DFT results

Compound  Space group  Case  Functional  Result
NiAsO₄  I4₁md, No. 109  -  r²SCAN+U  B0 190 GPa
BeAs₂  I4₁22, No. 98  -  DFT (r2SCAN)  modulus of rigidity 45 GPa; elastic modulus (E) 109 GPa
Cd2MnTe3  P3m1  -  r²SCAN+rVV10  lowest optic-mode frequency ω_opt,min 25 cm-1
Ti₈Al  Cmcm, No. 63  spin-orbit: if heavy  DFT (r2SCAN)  electrical resistivity of a square nanowire 8 nm wide at room temperature (r2SCAN, with any SOC correction) 102.3 uOhm cm